Calculated properties

Task: estimate the GGA-PBEsol result for intermetallic In<sub>2</sub>AuAg (Fm-3m).
Answer: E<sub>f</sub> -0.03 eV per atom

Task: estimate the r2SCAN meta-GGA result for Fr<sub>2</sub>K<sub>2</sub>BrCl<sub>3</sub> (Pm).
Answer: E<sub>f</sub> -2.15 eV per atom

Task: estimate the r²SCAN+D3(BJ)-ATM result for Na<sub>2</sub>ScSbTe<sub>4</sub> (P2/m) (remark: doubtful: it includes the strain energy of another functional's geometry).
Answer: E<sub>f</sub> -0.98 eV per atom

Q: What does PET-OMAD-S (machine-learned potential) give for Cu<sub>3</sub>As (tricopper arsenide) (Pm-3m)?
A: The E<sub>f</sub> is 0.61 eV per atom.
In the lab, Cu3As (phase not stated) shows a formation enthalpy of -2.8 kcal/mol (298 K).